Simulation summary

methylated amorphous SiO2 (a model of SiOCH), with 2.8 Si-CH3 and 1.4 OH per nm², reaction O-H* + Ru(acac)3 → O-Ru(acac)2* + Hacac (Ru(acac)3 = tris(acetylacetonato)ruthenium) at a full inhibitor layer of bis(dimethylamino)dimethylsilane (bound by SiMe2(NMe2)2 + H* → SiC4H12N* + C2H7N; 0.7 per nm²), 1.45 nm² cell, gas at 10 Pa / transition-state theory on optB88-vdW//r2SCAN+rVV10 (remark: not checked against measurements; crowded by its periodic images; one patch of a glass that a learned potential made; the slab may have a lower form; with estimated vibrations) / activation energy of the reaction from the adsorbed state, from the local Arrhenius slope at 250 °C: 2.49 eV / common logarithm of the forward reaction rate coefficient (per second, from the adsorbed state) at 250 °C: -13.4
clean W(110) surface, reaction [C2H3O2]* + MoO2Cl2 → Cl* + [C2H3O2]MoO2Cl* at a full inhibitor layer of acetic acid (bound by AcOH → C2H3O2* + ½ H2; 7.4 per nm²), less one molecule per cell,, in-plane cell area 1.48 nm², pressure of the gas 10 Pa / transition-state theory on rev-vdW-DF2//r2SCAN+rVV10 (remark: not checked against measurements; from a constrained structure, not a true saddle; with estimated vibrations) / activation energy of the reaction from the adsorbed state, from the local Arrhenius slope at 400 °C: 1.26 eV / common logarithm of the forward reaction rate coefficient (per second, from the adsorbed state) at 400 °C: 3.8 / log10(k_rev/s⁻¹) at 400 °C: 10.5 / log10 of the forward turnover frequency in s⁻¹ at 400 °C, neglecting the reverse reaction: -3.9
non-crystalline Al₂O₃ with 7.2 surface OH groups per square nanometer, reaction O-H* + HfCl4 → O-HfCl3* + HCl at a full inhibitor layer of aniline (bound by aniline + OH* → C6H6N* + H2O; 4.5 per nm²), less one molecule per cell,, in-plane cell area 1.11 nm², pressure of the gas 10 Pa / transition-state theory on HSE06-D3(BJ)//r2SCAN+rVV10 (remark: not checked against measurements; a higher saddle may lie on the way; from a constrained structure, not a true saddle; one patch of a glass that a learned potential made; the slab has a lower form; with estimated vibrations) / activation energy of the reaction from the adsorbed state, from the local Arrhenius slope at 250 °C: 1.00 eV / common logarithm of the forward reaction rate coefficient (per second, from the adsorbed state) at 250 °C: 3.5 / log10 of the fraction of impinging molecules that react at 250 °C: 0.0
bare Ru(10-10), reaction HfCl4 → HfCl3* + Cl*, 0.92 nm² cell, gas at 10 Pa / transition-state theory on rev-vdW-DF2//r2SCAN+rVV10 (remark: this method missed its lab check on sticking probabilities; its electronic state is in doubt; r2SCAN+rVV10's magnetism here may be an artefact) / activation energy of the reaction from the adsorbed state, from the local Arrhenius slope at 250 °C: 0.23 eV / common logarithm of the forward reaction rate coefficient (per second, from the adsorbed state) at 250 °C: 10.6 / log10(k_rev/s⁻¹) at 250 °C: 11.4 / log10 of the forward turnover frequency in s⁻¹ at 250 °C, neglecting the reverse reaction: 4.1
clean Cu(111) surface, reaction HfCp(NMe2)3 → C11H22HfN3* + H* (by C-H scission; HfCp(NMe2)3 = (cyclopentadienyl)tris(dimethylamido)hafnium) at a full inhibitor layer of aniline (bound by aniline → C6H6N* + ½ H2; 5.4 per nm²), less one molecule per cell,, in-plane cell area 1.48 nm², pressure of the gas 10 Pa / transition-state theory on optB88-vdW//r2SCAN+rVV10 (remark: not checked against measurements; an unconfirmed saddle; with estimated vibrations) / activation energy of the reaction from the adsorbed state, from the local Arrhenius slope at 250 °C: 2.25 eV / common logarithm of the forward reaction rate coefficient (per second, from the adsorbed state) at 250 °C: -9.0 / log10 of the fraction of impinging molecules that react at 250 °C: -21.3
amorphous Si3N4 with 4.3 NH2 and 4.3 NH per nm², reaction [C11H19O2]* + Ru(tmm)(CO)3 → [C11H19O2]Ru(tmm)(CO)2* + CO (Ru(tmm)(CO)3 = tricarbonyl(trimethylenemethane)ruthenium) at a full inhibitor layer of 2,2,6,6-tetramethyl-3,5-heptanedione (enol) (bound by Hthd + NH2* → C11H19O2* + NH3; 1.7 per nm²), 1.16 nm² cell, gas at 10 Pa / transition-state theory on r2SCAN+rVV10 (remark: not checked against measurements; an unconfirmed saddle; its edge-sharing tetrahedra may be unusually reactive; one patch of a glass that a learned potential made; the slab has a lower form; with estimated vibrations) / activation energy of the reaction from the adsorbed state, from the local Arrhenius slope at 250 °C: 2.56 eV / log10 of the attempt frequency for reaction from the adsorbed state in s⁻¹ at 250 °C: 13.5 / common logarithm of the forward reaction rate coefficient (per second, from the adsorbed state) at 250 °C: -11.2 / log10(k_rev/s⁻¹) at 250 °C: 8.2 / log10 of the fraction of impinging molecules that react at 250 °C: -24.8
non-crystalline HfO₂ with 6.7 surface OH groups per square nanometer, reaction O-H* + Ru(EtCp)2 → O-Ru(EtCp)* + EtCpH (Ru(EtCp)2 = bis(ethylcyclopentadienyl)ruthenium) at a full inhibitor layer of ethanol (bound by EtOH + OH* → C2H5O* + H2O; 5.9 per nm²), less one molecule per cell,, in-plane cell area 1.19 nm², pressure of the gas 10 Pa / transition-state theory on optB88-vdW//r2SCAN+rVV10 (remark: not checked against measurements; an unconfirmed saddle; one patch of a glass that a learned potential made; with estimated vibrations) / activation energy of the reaction from the adsorbed state, from the local Arrhenius slope at 250 °C: 2.48 eV / common logarithm of the forward reaction rate coefficient (per second, from the adsorbed state) at 250 °C: -11.4 / log10 of the fraction of impinging molecules that react at 250 °C: -22.0
bare TiN(100), reaction Ru(EtCp)2 → C14H17Ru* + H* (by C-H scission, on the surface's metal atoms; Ru(EtCp)2 = bis(ethylcyclopentadienyl)ruthenium) at a full inhibitor layer of methanethiol (bound by MeSH → CH3S* + ½ H2; 6.2 per nm²), less one molecule per cell,, 1.78 nm² cell, gas at 10 Pa / transition-state theory on r2SCAN+rVV10 (remark: not checked against measurements; a higher saddle may lie on the way; with estimated vibrations) / activation energy of the reaction from the adsorbed state, from the local Arrhenius slope at 250 °C: 2.47 eV / log10 of the attempt frequency for reaction from the adsorbed state in s⁻¹ at 250 °C: 13.5 / common logarithm of the forward reaction rate coefficient (per second, from the adsorbed state) at 250 °C: -10.4 / log10(k_rev/s⁻¹) at 250 °C: 7.0 / log10 of the fraction of impinging molecules that react at 250 °C: -23.2
clean Mo(110) surface, reaction Ru(EtCp)2 → C14H17Ru* + H* (by C-H scission; Ru(EtCp)2 = bis(ethylcyclopentadienyl)ruthenium) at a full inhibitor layer of butanal (bound by butanal → C4H7O* + ½ H2; 5.9 per nm²), in-plane cell area 1.54 nm², pressure of the gas 10 Pa / transition-state theory on rev-vdW-DF2//r2SCAN+rVV10 (remark: not checked against measurements; a higher saddle may lie on the way; the inhibitors move aside, over an unknown barrier; with estimated vibrations) / activation energy of the reaction from the adsorbed state, from the local Arrhenius slope at 250 °C: 2.85 eV / common logarithm of the forward reaction rate coefficient (per second, from the adsorbed state) at 250 °C: -14.6 / log10(k_rev/s⁻¹) at 250 °C: 7.6 / log10 of the fraction of impinging molecules that react at 250 °C: -28.7